First-principles data

Calculations on the point defect V_Zr^0 (next to 2 Ge and 2 P) in monoclinic Zr4GeP2 (P21/m, monoclinic) (periodic cell with 28 atoms) with HSE yield a density of states within about 0.4 eV of the Fermi level of 0.421 states/eV per atom.